Calculated properties

With r2SCAN meta-GGA, we obtain for a sheet of Mo1 Te8 Ti2 Zr1 a work function of 5.02 eV.
Calculations on a chromium-for-titanium substitution (CrTi) in L12 TiRh$_{3}$ (1 in 8) with r2SCAN meta-GGA yield a lattice constant a of 3.815 Å, a mean distance from the doped site to its 12 nearest neighbours of 2.658 Å and a change in volume per atom of -0.758 %.
Calculations on a neutral He interstitial in MnTiF6 (space group Fm-3m) (32-atom cell, from the pure elements) with r2SCAN meta-GGA yield a formation energy of 0.01 eV.
Calculations on Hf2 Mn3 Nb1 (space group P4/mmm, tetragonal) with r2SCAN meta-GGA yield a volume of 15.6 Å³/atom.
Calculations on an antimony-for-sulfur substitution (SbS) in ordered MgS$_{0.25}$Te$_{0.75}$ (space group Pmn2$_{1}$, orthorhombic) (1 in 4) with r2SCAN meta-GGA yield a lattice constant a of 8.995 Å, a lattice constant b of 7.714 Å, a lattice constant c of 7.251 Å, a mean distance from the doped site to its 4 nearest neighbours of 2.784 Å and a change in volume per atom of 2.634 %.
With SCAN+rVV10, we obtain for a (10-10) slab of Al3 Ca3 Sn2 Zn1 (space group P-62m, hexagonal) (6.3 Å film) a work function of 3.52 eV.
With DFT-LDA, we obtain for a (0001) slab of Pd2 Sc2 Sn1 (space group R-3m, rhombohedral) (9.8 Å film) a work function of 3.26 eV.
With r2SCAN+rVV10, we obtain for Hf2 S7 Se1 Sn1 Zr1 (space group P1, triclinic) an energy of mixing from Hf2ZrSnSe8 and Hf2ZrSnS8 in the C2/m structure of -1.501 meV/atom.
With r2SCAN meta-GGA, we obtain for a magnesium-for-scandium substitution (MgSc) (11-fold site) in Pt2 Sc4 Zn1 (space group R-3m, rhombohedral) (1 in 16) a lattice constant a of 4.619 Å, a lattice constant c of 22.22 Å, a mean distance from the doped site to its 11 nearest neighbours of 3.011 Å and a change in volume per atom of -0.588 %.
Calculations on a neutral Si vacancy (site 5 of 6) in Sn2Ge2Si3 (space group P1) (28-atom cell) with DFT (PBEsol) yield a largest shift of a host atom of 1.739 Å.
Calculations on Cl substituting for B (site 2 of 3) in YB4 (space group P4/mbm) (1 in 32) with r2SCAN meta-GGA yield a density of states within about 0.4 eV of the Fermi level of 0.152 states/eV per atom.
Calculations on LaY5P6 (space group C2/m) with r2SCAN meta-GGA yield a density of states within about 0.4 eV of the Fermi level of 0.083 states/eV per atom.
With DFT (PBEsol), we obtain for Ag1 Ga5 Mg4 (space group P4/mmm, tetragonal) (remark: doubtful) a density of states within about 0.2 eV of the Fermi level of 0.320 states/eV per atom.
With r2SCAN meta-GGA, we obtain for a (100) slab of Sn1 Ta8 (space group I4/mmm, tetragonal) (4.9 Å film) a mean distance to the nearest neighbour of 2.704 Å, a distance between the film's outermost nuclei of 2.924 Å and a shortest distance between two atoms of 2.667 Å.
With DFT (PBEsol), we obtain for a (10-10) slab of Hf1 O6 Pt2 (space group P-31m, trigonal) (13.5 Å film) a surface energy of 2.54 J/m2.
With DFT (PBEsol), we obtain for a neutral tantalum vacancy (VTa) (6-fold site) in C5 Si1 Ta4 Zr2 (space group Pm, monoclinic) (24-atom cell) a density of states within about 0.4 eV of the Fermi level of 0.307 states/eV per atom.